formula	space group	system	functional	remark	energy of formation [eV]
MgLaCu2Si2	C2/m, No. 12	neutral vacancy on the La sublattice (V_La), 24-atom cell, from the pure elements	r2SCAN meta-GGA	-	4.72
pyrochlore Eu2Sn2O7	-	neutral vacancy on the O sublattice (V_O) (next to 4 Eu), 44-atom cell, from the pure elements	r2SCAN meta-GGA	-	3.70
WMo3Se7Te	Pm, No. 6	neutral vacancy on the Mo sublattice (V_Mo) (next to 4 Se and 2 Te), 24-atom cell, from the pure elements	DFT-LDA	doubtful: it includes the strain energy of another functional's geometry	4.44
ZrNb2Al	P4/mmm, No. 123	neutral vacancy on the Zr sublattice (V_Zr), 32-atom cell, from the pure elements	r2SCAN meta-GGA	-	3.09
V4Co5Sb5	I-4, No. 82	neutral vacancy on the Co sublattice (v_Co) (7-fold site), 28-atom cell, from the pure elements	DFT (PBEsol)	-	1.97
Ge3SiC4	Pm, No. 6	neutral C-on-Ge antisite (C_Ge) (1-fold site), 32-atom cell, from the pure elements	optB88-vdW	doubtful: it includes the strain energy of another functional's geometry	0.61
NbIr7	Fm-3m, No. 225	neutral interstitial C atom (C_i), 32-atom cell, Ir-rich	r2SCAN+SOC	-	2.11
TaNbW6	P4/mmm, No. 123	neutral Ta-on-Nb antisite (Ta_Nb), 32-atom cell, from the pure elements	r2SCAN meta-GGA	-	-0.10
In3Al4AsSb6	R3m, No. 160	neutral Sb self-interstitial (Sb_i), 42-atom cell, from the pure elements	DFT-LDA	doubtful: it includes the strain energy of another functional's geometry	2.54
Sc3Rh2Ag	P4/mmm, No. 123	neutral vacancy on the Sc sublattice (V_Sc) (13-fold site), 24-atom cell, from the pure elements	r2SCAN+SOC	doubtful	2.59
Cd7ZnSe5Te3	P3m1	neutral Te vacancy (site 3 of 3), 48-atom cell, from the pure elements	DFT-LDA	doubtful: it includes the strain energy of another functional's geometry	2.64
MgCd3STe3	R3m, No. 160	neutral vacancy on the Mg sublattice (V_Mg), 32-atom cell, from the pure elements	r2SCAN+D3(BJ)	doubtful	3.91
CaAu2	Imma, No. 74	neutral vacancy on the Au sublattice (V_Au), 24-atom cell, Ca-rich	r2SCAN meta-GGA	-	-0.10
Sr3Ti2SnO9	P-3m1, No. 164	neutral Sn-on-Ti antisite (Sn_Ti), 30-atom cell, from the pure elements	HSE06 hybrid DFT	doubtful: it includes the strain energy of another functional's geometry	5.33
Ba5Ag2Sn	Fmmm, No. 69	neutral vacancy on the Sn sublattice (V_Sn), 32-atom cell, from the pure elements	r2SCAN meta-GGA	-	2.38
PbSiO3	P2/c	neutral O interstitial, 60-atom cell, from the pure elements	SevenNet-0 (machine-learned potential)	-	1.66
YbMn2Ge2	I4/mmm, No. 139	neutral vacancy on the Yb sublattice (V_Yb), 25-atom cell, from the pure elements	MACE-MPA-0 (machine-learned potential)	-	3.40
Y4Ge7	P21, No. 4	neutral vacancy on the Ge sublattice (V_Ge) (site 4 of 4), 44-atom cell, Y-rich	r2SCAN meta-GGA	-	-1.20
Zr6RhSn	Pm-3, No. 200	neutral vacancy on the Rh sublattice (V_Rh), 32-atom cell, from the pure elements	rev-vdW-DF2	doubtful: it includes the strain energy of another functional's geometry	3.77
Si2GeSn	Pmm2, No. 25	neutral Sn-on-Si antisite (Sn_Si) (site 2 of 4), 32-atom cell, from the pure elements	DFT-LDA	-	0.15
AuCuInSn3	P3m1, No. 156	neutral vacancy on the Cu sublattice (V_Cu) (next to 2 In and 6 Sn), 36-atom cell, from the pure elements	PET-OMAD-S (machine-learned potential)	-	0.11
GaAlP2	C2, No. 5	neutral vacancy on the Al sublattice (V_Al) (site 1 of 4), 32-atom cell, from the pure elements	PET-OMat-S (machine-learned potential)	-	4.81
Pt9CuIn2	P4/mmm, No. 123	neutral interstitial C atom (C_i), 24-atom cell, from the pure elements	DFT-LDA	doubtful: it includes the strain energy of another functional's geometry	0.84
Nb5Pt4Cu	P4/mmm, No. 123	neutral Pt-on-Cu antisite (Pt_Cu), 40-atom cell, from the pure elements	MS-B86bl	doubtful: it includes the strain energy of another functional's geometry	-1.75